{"compound": "tetragonal Cs3RbS2", "space_group": "P-4m2", "system": "under 1 GPa", "method": "PBEsol", "remark": "without LO-TO splitting", "ω_max(Γ) [1/cm]": 189}
{"compound": "tetragonal Ba2RuRhSn2", "space_group": "P-4m2", "method": "HSE06", "bulk modulus K [GPa]": 35}
{"compound": "cubic MgHf3N4", "space_group": "Pm-3m", "method": "MACE-MPA-0 (machine-learned potential)", "remark": "without LO-TO splitting", "ω_max(Γ) [1/cm]": 456}
{"compound": "cubic NbCo4Al", "space_group": "F-43m", "system": "+0.75% [001] uniaxial strain", "method": "HSE06", "remark": "without LO-TO splitting", "ω_max(Γ) [1/cm]": 397}
{"compound": "rhombohedral BaSrBiAsO6", "space_group": "R3", "method": "PET-OMat-S (machine-learned potential)", "atomic volume [Å^3/atom]": 14.6}
{"compound": "trigonal Ag2InGaO4", "space_group": "P-3m1", "method": "PBEsol", "remark": "without LO-TO splitting", "ω_max(Γ) [1/cm]": 660}
{"compound": "trigonal Zr3S5Te", "space_group": "P3m1", "method": "HSE06+D3(BJ)", "lowest optical-branch frequency at the BZ center (negative for an imaginary mode) [1/cm]": 28.80}
{"compound": "Cu2CdTiS2Se2", "space_group": "Fmm2", "method": "LDA", "θ_D from elastic constants [K]": 201.4}
{"compound": "hexagonal MgCuGa", "space_group": "P-62m", "method": "PBEsol", "lowest optical-branch frequency at the BZ center (negative for an imaginary mode) [1/cm]": 90.23, "phonon resistivity ρ_ph perpendicular to c at room temperature [μΩ-cm]": 12.85, "phonon-limited electrical resistivity ρ_c at room temperature [μΩ-cm]": 8.400, "electron-phonon coupling strength λ": 0.462, "mean free path l_e of conduction electrons at room temperature [nm]": 10.08}
{"compound": "monoclinic TiAl", "space_group": "P2_1/m", "method": "r²SCAN+rVV10+SOC", "E_form [eV per atom]": -0.41, "expt.": "TiAl (δ): formation enthalpy -73.9 kJ/mol"}
{"compound": "monoclinic AsP3Te6", "space_group": "Cm", "method": "mBEEF", "remark": "doubtful: the gap is so narrow that the bands may be inverted", "effective mass of electrons [m_e]": 0.19}
{"compound": "hexagonal PbSnS2", "space_group": "P6_3mc", "method": "TASK", "calculated minimum direct band gap [eV]": 2.601}
{"compound": "rhombohedral CdSiF6", "space_group": "R-3", "method": "LDA", "remark": "doubtful: it includes the strain energy of another functional's geometry", "E_form [eV per atom]": -3.03}
{"compound": "tetragonal NaLiAg2HfS4", "space_group": "P-42m", "system": "(001) in-plane biaxial strain of +1%", "method": "r2SCAN", "energy difference ΔE with respect to the unstrained lattice [meV per atom]": 1.105, "average in-plane stress (tensile positive) [GPa]": 0.703}
{"compound": "BaPt3Si2", "space_group": "P6/mmm", "method": "LAK", "calculated E_gap [eV]": 0.00}
{"compound": "A15 Ta3Ge", "space_group": "Pm-3n", "method": "r2SCAN", "DOS within ~0.2 eV of E_F [states/eV per atom]": 1.012}
{"compound": "hexagonal GaAs", "space_group": "P6_3/mmc", "system": "in the AlAs lattice", "method": "PBEsol", "calculated E_gap [eV]": 0.00, "expt.": "unstrained GaAs (F-43m): band gap 1.42 eV (298 K, direct)"}
{"compound": "PbZnS2", "space_group": "Pmn21", "system": "at 2 GPa", "method": "r²SCAN+rVV10", "remark": "without LO-TO splitting", "ω_max(Γ) [1/cm]": 358}
{"compound": "RbLi2As", "space_group": "Fm-3m", "method": "r²SCANh", "atomic volume [Å^3/atom]": 21.6}
{"compound": "trigonal Hf2TaNbN4", "space_group": "P3m1", "method": "HSE06", "calculated E_gap [eV]": 0.00}
{"compound": "rhombohedral B4N2PAs", "space_group": "R3m", "system": "+0.8% [11-20] uniaxial strain", "method": "r2SCAN", "energy difference ΔE with respect to the unstrained lattice [meV per atom]": 0.494, "uniaxial stress (tension positive) [GPa]": 2.169}
{"compound": "orthorhombic Ta2Nb2AsN3", "space_group": "Pmm2", "system": "(001) in-plane biaxial strain of -1.6%", "method": "HSE06", "calculated E_gap [eV]": 0.30}
{"compound": "H-LaBO3", "method": "PBEsol", "bulk modulus K [GPa]": 110}
{"compound": "AuAs", "space_group": "P-3m1", "method": "rMS-RPBEl", "DOS within ~0.2 eV of E_F [states/eV per atom]": 0.371}